{"formula": "Si(SiH3)2(OH)-H + OH⁻ + N(CH3)4⁺ (aq), Si-H bond cleavage (Si cluster)", "case": "3 further explicit waters, etchant at 1 mol/L, its parts already together, associative path", "xc": "ωB97M-V/SMD//B3LYP-D4", "remark": "this method missed its lab check; no saddle was found, so a constrained structure stands in for it", "electronic energy of the second transition state relative to the separated reactants (Si-H breaks) [kJ/mol]": -21.9}
{"formula": "monoclinic hafnium oxide", "sg": "P21/c, monoclinic", "case": "Sr_Hf-V_O, on the O site with 3 Hf neighbours at a mean 2.08 Å, net spin 1 μB at charge +1 and 0 μB at charge 0", "xc": "hybrid DFT (HSE06)", "remark": "one charge is never the lowest (negative U); such values missed their lab check", "effective phonon energy (charge +1, along the +1/0 configuration coordinate) [meV]": 29, "relaxation energy (charge 0, from the geometry of charge +1) [eV]": 1.41, "Huang Rhys factor (charge 0, from the geometry of charge +1)": 40, "effective phonon energy (charge 0, along the +1/0 configuration coordinate) [meV]": 31, "emission width at 0 K (electron capture at charge +1) [eV]": 0.60}
{"formula": "amorphous In-Zn oxide (In:Zn = 1:3)", "case": "O atom (bonded to 1 In and 3 Zn; 3.54 Å from the defect) at interstitial H (charge +1; as a hydroxyl; nearest metals Zn at 2.4 Å, Zn at 2.5 Å, In at 2.6 Å, In at 2.7 Å and In at 2.7 Å)", "xc": "DFT (r2SCAN)", "remark": "not checked against measurements; a learned potential made the glass; without the cell's charged background, about 0.2 eV higher per unit of positive charge; with the core hole its sign may differ", "initial-state O 1s binding-energy shift (relative to its element's mean in the defect-free film) [eV]": -0.07, "initial-state O 1s binding-energy shift (relative to the same atom without the defect) [eV]": -0.01}
{"formula": "Ga-Zn-O in the amorphous phase (Ga:Zn at. ratio 1:1)", "case": "O atom (bonded to 1 Ga and 2 Zn; 3.70 Å from the defect) at an O vacancy holding one H (charge -1; as H on metal; the missing O was bonded to 2 Ga and 1 Zn; nearest metals Ga at 1.4 Å, Ga at 2.0 Å, Zn at 2.0 Å, Ga at 3.3 Å and Ga at 3.5 Å)", "xc": "DFT (r2SCAN)", "remark": "such values missed their lab check; a learned potential made the glass; metals trap two of the electrons; includes a lasting rearrangement of the glass", "quadrupole coupling C_Q of ¹⁷O [MHz]": 4.11, "field-gradient asymmetry η": 0.70}
{"formula": "NiAl (110) surface, bare before adsorption, with 13.0 × 10¹⁴ S atoms/cm² adsorbed", "case": "0.92 nm² cell", "xc": "r²SCAN+rVV10", "remark": "a rebuilt layer, which a real surface needn't reach; r2SCAN+rVV10's magnetism here may be an artefact", "mean length of the intact back bonds to Ni before the modification (lifted surface Al bonded to 4 S of the added atoms) [Å]": 2.483, "mean length of the intact back bonds to Ni after the modification (lifted surface Al bonded to 4 S of the added atoms) [Å]": 2.965}
{"formula": "gas-phase conversion of In(CH3)F2 to InF3 via protonolysis by HF with release of CH4", "xc": "PBE0-D3(BJ)//ωB97X-D3(BJ)", "reaction enthalpy at 298 K [kJ/mol]": -24.8}
{"formula": "the second transition state in the aqueous oxidation of the Si-Si bond of Si(OH)3-Si(SiH3)3 (a cluster model of silicon) by H2O2", "case": "3 further explicit waters, etchant at 1 mol/L, multistep oxidation; at this point: Si-O forms, Si-Si breaks, O-O breaks and 2 H transfers", "xc": "ωB97M-V/SMD//B3LYP-D4", "Si-Si Wiberg bond order (bond to the leaving group)": 0.61, "intrinsic atomic orbital charge on the central Si [e]": 1.66, "intrinsic atomic orbital charge on the leaving Si [e]": -0.22}
{"formula": "wurtzite aluminum nitride", "sg": "P63mc, hexagonal", "case": "point defect Ni_Al, charge -1, spin 1, about Cs symmetry, nucleus: Ni with 4 N at 2.01 to 2.03 Å, part of the defect and with the most spin", "xc": "DD-PBE0 on HSE06 geometries", "remark": "transition-metal guests' couplings missed their lab check; much of the isotropic part may be the PAW potential's error; the orbital term is left out, and may be large", "isotropic ⁶¹Ni hyperfine coupling a [MHz]": 48.9}
{"formula": "amorphous Ga-Zn oxide (Ga:Zn = 1:2)", "case": "Zn atom (neighbours O at 1.91, 1.97 and 2.03 Å; H at 1.66 Å; nearest metal Zn at 2.83 Å; 1.66 Å from the defect) at an O vacancy holding one H (charge +1; as H on metal; the missing O was bonded to 4 Zn; nearest metals Zn at 1.7 Å, Zn at 1.9 Å, Zn at 2.1 Å, Zn at 2.4 Å and Zn at 3.4 Å)", "xc": "LAK on r²SCAN geometries", "remark": "such values missed their lab check; a learned potential made the glass; the sign means little, as η is near 1", "quadrupole coupling C_Q of ⁶⁷Zn [MHz]": 15.7, "field-gradient asymmetry η": 0.92}
{"formula": "SiMe3(NHSiMe3) adsorbed on bare bixbyite In2O3(111)", "case": "coverage 0.56 per nm², intact", "xc": "rev-vdW-DF2//r²SCAN+rVV10", "remark": "not checked against measurements; at best metastable, as a reacted form is lower in r2SCAN+rVV10", "adsorption energy (negative if bound) [eV]": -1.02}
{"formula": "3C-silicon carbide", "sg": "F-43m, cubic", "case": "point defect Co_Si, 3C polytype, charge -1, spin 2, about D2d symmetry, nucleus: Si with 4 C at 1.85 to 1.90 Å, 3.07 Å from the atom with the most spin, mean of 4 alike", "xc": "hybrid DFT (HSE06)", "net spin on the atom (in its Voronoi cell) [electrons]": 0.021, "net s spin on the atom (in its PAW sphere) [electrons]": 0.002, "net p spin on the atom (in its PAW sphere) [electrons]": 0.004, "net d spin on the atom (in its PAW sphere) [electrons]": 0.007}
{"formula": "the reaction cyclo[C(O)CCH2CHCCCH2CH2]* + O* → cyclo[C(O)CCHCHCCCH2CH2]* + OH* on Ir(100)", "xc": "RPBE//rev-vdW-DF2", "remark": "not checked against measurements", "reaction energy (each species adsorbed separately) [eV]": -0.14}
{"formula": "clean (110) surface of RuAl", "case": "C atom (in C12H13Ru; bonded to H, 2 C and Ru, and to Ru of the surface) of reacted (benzene)(1,3-cyclohexadiene)ruthenium (split into C12H13Ru (on Al and Ru) and H (on Ru)), coverage 1.00 per nm²", "xc": "RPBE ΔSCF on r²SCAN+rVV10 geometries", "remark": "not checked against measurements; other products may be lower", "core-level C 1s binding-energy shift (relative to C bonded to H, 2 C and Ru in gaseous Ru(C6H6)(chd), C-C 1.42 to 1.43 Å, C-Ru 2.13 Å, after adding the adsorbate-free surface's work function) [eV]": -0.40}
{"formula": "a (001) superlattice of perovskite SrTiO3 and SrZrO3", "case": "1 and 3 cation planes in turn, stress-free, space group Pc, pseudocubic axes a ≤ b", "xc": "DFT (LDA)", "remark": "not checked against measurements; omits the quantum motion that keeps real SrTiO3 non-polar", "mean polar displacement of Ti along a [Å]": 0.148, "mean polar displacement of Ti along b [Å]": 0.148, "mean polar displacement of Ti along c [Å]": 0.005}
{"formula": "hexagonal gallium nitride", "case": "B_Ga-N_i, charge 0, Cs symmetry, local vibrational mode: the 3rd highest of 10", "xc": "DFT (r2SCAN)", "harmonic wavenumber [cm-1]": 794, "harmonic wavenumber (¹⁵N in place of ¹⁴N at the defect's N) [cm-1]": 790, "harmonic wavenumber (¹⁰B in place of ¹¹B at the defect's B) [cm-1]": 806, "harmonic wavenumber (¹⁵N in place of ¹⁴N at an N 1.66 Å from the defect's B) [cm-1]": 789}
{"formula": "pristine (001) facet of C54-type TiSi2", "case": "surface Ti atom (bonded to 8 Si, and to Cl of the adsorbate; 0.1 Å above the adsorbate-free surface's top heavy atom; one of 2 alike) beside intact adsorbed MoOCl4, coverage 0.64 per nm²", "xc": "r²SCAN+rVV10", "remark": "the thin slab distorts; the surface is metastable, as it has a lower form; partly dissociated, with a bond stretched by over 18%; at best metastable, as a reacted form is lower", "shortest bond length Ti-Si [Å]": 2.61, "longest bond length Ti-Si [Å]": 2.85, "bond length Ti-Cl (to the adsorbate) [Å]": 2.56}
{"formula": "SiH2I2* → SiHI2* + H* elementary reaction on Si-terminated IrSi ((011) facet, axes b < a < c) with an F precoverage of 5.1 per nm²", "case": "1.57 nm² cell", "xc": "optB88-vdW//rev-vdW-DF2", "remark": "the same calculation in rev-vdW-DF2 missed its lab check on clean surfaces' barriers; it may split as it lands; the saddle is mainly another motion than the bond's breaking", "activation barrier from the adsorbed reactant [eV]": 0.15}
{"formula": "theta-alumina", "case": "point defect Zr_i, in the lowest form on its migration path", "xc": "DFT (PBEsol)", "remark": "a rival form or path lies close; not checked against measurements", "relaxation volume (charge +2, Fermi level at the valence band top) [Å³]": 24.4, "relaxation volume (charge +2, Fermi level at the conduction band bottom) [Å³]": 38.8}
{"formula": "Al3Ru2", "sg": "I4/mmm, tetragonal", "case": "free-standing (101) slab, 1.86 nm thick,, 31 atomic layers, both faces Al-terminated and cut 0.58 Å above the next Al layer, 300 K, current along [010]", "xc": "RPBE on rescaled r²SCAN geometries", "remark": "not checked against measurements", "ballistic conductance per width [G₀/nm]": 12.3, "ballistic conductance per cross-sectional area [×10¹⁵ S/m²]": 0.505, "ratio to the bulk's ballistic conductance per area": 1.06, "ratio to the bulk's conductivity (at the same constant relaxation time)": 0.729}
{"formula": "single F atom inserted into amorphous W2C", "case": "mean over cells, without zero-point energy", "xc": "DFT (r2SCAN)", "remark": "not checked against measurements; the search's rougher settings may have chosen the wrong site or path; the chain of hops may not join up in DFT; an unconverged hop may be higher; for H in metallic glasses such barriers are mostly above the measured ones; a learned potential made the glass", "activation energy of permeation (per atom, from F2 gas) [eV]": 0.72}
{"formula": "diamond cubic Si", "sg": "Fd-3m", "case": "In on Si's site next to S on Si's site, charge 0, spin 1/2, about C3v symmetry, nucleus: Si with 4 Si at 2.36 Å, 4.49 Å from the atom with the most spin, mean of 3 alike", "xc": "PBEsol on HSE06 geometries", "remark": "probably depends on the cell's size", "net spin on the atom (in its Voronoi cell) [electrons]": 0.002}
{"formula": "Ga-Zn-O in the amorphous phase (Ga:Zn at. ratio 5:1)", "case": "Ga atom (neighbours O at 1.90, 1.93, 2.00 and 2.08 Å; H at 1.63 Å; nearest metal Ga at 2.85 Å; 1.63 Å from the defect) at interstitial H (charge -1; as H on metal; nearest metals Ga at 1.6 Å, Ga at 1.6 Å, Ga at 2.9 Å, Ga at 3.0 Å and Ga at 3.3 Å)", "xc": "r²SCAN ΔSCF", "remark": "not checked against measurements; a learned potential made the glass; usually not the lowest form at this charge; without the cell's charged background, about 0.2 eV higher per unit of positive charge", "core-level Ga 2p binding-energy shift (relative to its element's mean in the defect-free film) [eV]": -0.02}
{"formula": "splitting of surface-bound H2O into adsorbed OH and one hydrogen adatom on the silicon-terminated (110) face of Mo3Si precovered with 17.7 oxygen atoms per square nanometer", "case": "1.35 nm² cell", "xc": "harmonic transition-state theory on r²SCAN+rVV10//rev-vdW-DF2", "remark": "the same calculation in rev-vdW-DF2 missed its lab check on clean surfaces' barriers; the layer has a lower arrangement that the search missed; the barrier may be far too high, as the path may not begin at the reactant's lowest pose; the surface itself rearranges; counts from the reactant's rearranged layer; the top may be too high, as its layer is in a higher form than the reactant's; may include a further rebuilding of the surface; only an estimate, as no saddle converged; may be too fast, as any rise to the separated fragments isn't counted", "log10 of the reaction probability per collision from the gas (300 °C, if the layer doesn't block it)": -11.4}
{"formula": "aqueous conversion of [Co(CH2N5)(CH3N5)(OH)(H2O)3]⁺ (octahedral, singlet, ligand bound by 2 ring N, protonated at ring N) to [Co(CH2N5)2(H2O)4]⁺ (octahedral, quintet, ligand bound by 2 ring N)", "case": "balanced by liquid water; ligand, in any protonation state: 5-aminotetrazolate", "xc": "ωB97M-V/SMD//B3LYP-D4 with no outer waters", "remark": "not checked against measurements", "standard Gibbs energy change at 25 °C [kJ/mol]": -10.0}